Simulation summary

VNbTe4, sheet / PBE / electron work function: 4.98 eV
Ti8CN7 (No. 65) / PET-OMat-S (machine-learned potential) / G_H: 163.9 GPa / Young's modulus (Voigt–Reuss–Hill average): 410.0 GPa / ν_VRH: 0.251 / longitudinal wave speed c_L in a polycrystal: 9.661 km/s / transverse sound velocity v_t of the polycrystalline aggregate: 5.573 km/s / Debye temperature from elastic constants: 863.9 K
BiCoTi (No. 216), on the lattice of ZrCoBi / PBEsol / mean NN distance: 2.659 Å / mean bond length between the Ti site and its 4 nearest neighbours: 2.659 Å
Ti3Cu (Pm-3n) / r2SCAN / E_f: -0.05 eV atom⁻¹